r²SCAN run on strontium gallium silicide SrGa₂Si₂ [P3̄m1], (112̄0) face, 8.4 Å film finished: electron affinity χ = 3.24 eV